Computed values

Crystal, Symmetry, Functional, net magnetization [Bohr magnetons per atom]
Li₂SrOs₂O₇ (lithium strontium osmium oxide), I4/mmm, r2SCAN meta-GGA, 0.00
Cr₄(P₄O₁₃)(PO₄)(P₂O₇), P1̄, r2SCAN+U, 0.31
Cs₂IrO₂F₄, C2/m, r2SCAN meta-GGA, 0.00
La-Sc compound LaSc₃, Imm2, r2SCAN meta-GGA, 0.16
La₄InBiO (lanthanum indium bismuth oxide), Cmcm, r2SCAN+rVV10, 0.22
Cs₃KMn₂Br₉ (cesium potassium manganese bromide), P3̄m1, r2SCAN+U+rVV10, 0.60
CaCoNiP₂ (calcium cobalt nickel phosphide), I4̄m2, r2SCAN meta-GGA, 0.00
infinite-layer BaCuO₂, -, r2SCAN+U, 0.00